Within DFT-LDA, Rb2PdTe2 (Immm) is found to have a ΔH_f of -0.8 eV/atom. Mg3Zn2O5 (C2/m) was studied in r²SCAN, where its ΔH_f equals -2.4 eV/atom. Within rev-vdW-DF2, Bi₃SbS₂Te₂Se₂ (Cm, monoclinic) is found to have a ΔH_f of -0.3 eV/atom. A sheet of CdCl2-type CdBr2 (R-3m) (1 layer) was studied in r2SCAN+D3(BJ), where its ΔH_f equals -1.2 eV/atom. Within SevenNet-l3i5 (machine-learned potential), Nd2CuO4 (I4/mmm) is found to have a ΔH_f of -2.6 eV/atom. Al₃Ga₂As₂Sb₃ (Cm, monoclinic) was studied in rSCAN (remark: doubtful: it includes the strain energy of another functional's geometry), where its ΔH_f equals -0.4 eV/atom. A 2D sheet of GaAl₂In₃Se₆ was studied in GGA-PBEsol, where its ΔH_f equals -0.6 eV/atom. PbCdTe2 (R-3m) was studied in GGA-PBEsol, where its ΔH_f equals -0.3 eV/atom. Nb₂AsP (Imm2, orthorhombic) was studied in GGA-PBE (remark: doubtful: it includes the strain energy of another functional's geometry), where its ΔH_f equals -0.8 eV/atom. Within DFT-LDA, SnNiSb₂ (R3m, rhombohedral) is found to have a ΔH_f of 0.1 eV/atom. A sheet of TaSn2S5Se (Cm) (1 layer) was studied in DFT-LDA (remark: doubtful: it includes the strain energy of another functional's geometry), where its ΔH_f equals -0.6 eV/atom. Within DFT-LDA, InGaS2 (R3m) (remark: doubtful: it includes the strain energy of another functional's geometry) is found to have a ΔH_f of -0.7 eV/atom.